Calculations on La2TiGeO7 in Cmc21 (+1.5% shear strain between [001] and [100]) with r²SCAN (remark: doubtful) yield a direction-averaged hole mass m_h (harmonic mean) of 4.528 m0.
With r2SCAN+D3(BJ), we obtain for C12F8N4S2 in C2/m, No. 12 a direction-averaged hole mass m_h (harmonic mean) of 1.455 m0.
Calculations on Mg2SnF6 in P-62m, No. 189 with GGA-PBEsol yield a direction-averaged hole mass m_h (harmonic mean) of 2.877 m0.
With rSCAN, we obtain for scheelite-type potassium pertechnetate (remark: doubtful) a direction-averaged hole mass m_h (harmonic mean) of 4.791 m0.
Calculations on H8Zn3P2O12 in P2_1/c, No. 14 with AK13 (remark: doubtful) yield a direction-averaged hole mass m_h (harmonic mean) of 5.215 m0.
With optB88-vdW, we obtain for C16H6S6 in C2/c a direction-averaged hole mass m_h (harmonic mean) of 1.342 m0.
With PBEsol+SOC, we obtain for ScKSSe in R3m, No. 160 a direction-averaged hole mass m_h (harmonic mean) of 0.406 m0.
Calculations on B5PAs3Sb in R3m, No. 160 with vdW-DF3-opt1 yield a direction-averaged hole mass m_h (harmonic mean) of 0.293 m0.
Calculations on Ba2ZrSnO6 in P4/mmm with GGA-PBEsol (remark: doubtful) yield a direction-averaged hole mass m_h (harmonic mean) of 1.335 m0.
Calculations on Pb4S2SeTe in R3m, No. 160 (R3m order with 10% unlike pairs) with GGA-PBEsol (remark: doubtful: the gap is so narrow that the bands may be inverted) yield a direction-averaged hole mass m_h (harmonic mean) of 0.126 m0.
With HSE06+D3, we obtain for CH3N3O2Se in P-1, No. 2 (on the lattice of CH3N3O2S) (remark: doubtful) a direction-averaged hole mass m_h (harmonic mean) of 3.294 m0.
Calculations on PdRb2F3Cl in Amm2, No. 38 with TASK (remark: doubtful) yield a direction-averaged hole mass m_h (harmonic mean) of 2.292 m0.
With r2SCAN+rVV10, we obtain for C7H5ClO2 in P21 (remark: doubtful) a direction-averaged hole mass m_h (harmonic mean) of 2.557 m0.
With r²SCAN, we obtain for VTaCuO6 in P-1, No. 2 (P-1 order with 67% unlike pairs) (remark: not the ground state) a direction-averaged hole mass m_h (harmonic mean) of 1.182 m0, a highest spin magnetic moment among all atomic sites of 0.671 Bohr magnetons and an energy relative to the P1 ordering of -8.109 meV atom⁻¹.
With r²SCAN, we obtain for ScSbY2O6 in R3, No. 146 (remark: doubtful) a direction-averaged hole mass m_h (harmonic mean) of 4.901 m0.
With LAK, we obtain for Sc2TaNbN4O2 in Pm a direction-averaged hole mass m_h (harmonic mean) of 1.140 m0.
With HSE, we obtain for GaBi2SbTe6 in Cm, No. 8 a direction-averaged hole mass m_h (harmonic mean) of 0.204 m0.
With r²SCAN, we obtain for ZrHfSr2F12 in C222, No. 21 a direction-averaged hole mass m_h (harmonic mean) of 3.234 m0.
With LAK, we obtain for Bi2CuKO2Se2 in P-4m2, No. 115 (remark: doubtful) a direction-averaged hole mass m_h (harmonic mean) of 0.948 m0.
With GGA-PBEsol, we obtain for ZnMgS2 in Pmc2_1, No. 26 (-3.6% uniaxial strain along [010], other dimensions held) a direction-averaged hole mass m_h (harmonic mean) of 0.603 m0, a total energy per atom referenced to zero strain of 9.183 meV atom⁻¹ and a uniaxial stress σ (positive in tension) of -3.792 GPa.
With GGA-PBEsol, we obtain for Ca3AsClBr2 in P4/mmm a direction-averaged hole mass m_h (harmonic mean) of 0.350 m0.
With r²SCAN, we obtain for SnSeO in P3_1, No. 144 (-1% biaxial strain in the (0001) plane) a direction-averaged hole mass m_h (harmonic mean) of 1.358 m0, a total energy per atom referenced to zero strain of 0.757 meV atom⁻¹ and an average in-plane stress (σ_xx + σ_yy)/2 (tensile > 0) of -0.356 GPa.
Calculations on SnSrCs2GeTe4 in Cm, No. 8 with mBEEF yield a direction-averaged hole mass m_h (harmonic mean) of 0.530 m0.
With AM05, we obtain for Al3Ga2BAs6 in Cm, No. 8 (+2.4% biaxial strain in the (010) plane) a direction-averaged hole mass m_h (harmonic mean) of 0.141 m0.